Simulation summary

Ba₄Cu₂Au in C2/m, no. 12 | PET-OMat-S (machine-learned potential) (remark: doubtful: the cell and its end members may not have kept one structure) | alloy formation enthalpy from the C2/m parent compounds Ba₄Au₃ and Ba₄Cu₃: 22.22 meV per atom
Ba₄CuAu₂ in C2/m, no. 12 | HISS (remark: doubtful: the cell and its end members may not have kept one structure) | alloy formation enthalpy from the C2/m parent compounds Ba₄Au₃ and Ba₄Cu₃: -8.268 meV per atom